{"formula": "bare copper(111)", "case": "reaction [C4H9S]* + HfCp(NMe2)3 → NMe2* + [C4H9S]Hf(C5H5)(NMe2)2* (HfCp(NMe2)3 = (cyclopentadienyl)tris(dimethylamido)hafnium) at a full inhibitor layer of diethyl sulfide (bound by Et2S → C4H9S* + ½ H2; 2.7 per nm²), less one molecule per cell,, 1.48 nm² cell", "xc": "r²SCAN+rVV10", "remark": "an unconfirmed saddle", "net Bader charge of the reacting Cu atom at the TS [e]": 0.22, "net Bader charge of the reacting S atom at the TS [e]": -0.25, "net Bader charge of the reacting Hf atom at the TS [e]": 2.29, "net Bader charge of the reacting N atom at the TS [e]": -1.11}